DFT results

crystal  symmetry  theory  splitting of the top two valence bands [eV]
Tb$_6$Cs$_2$N$_2$Te$_7$  C2/m, #12  r2SCAN+rVV10  0.33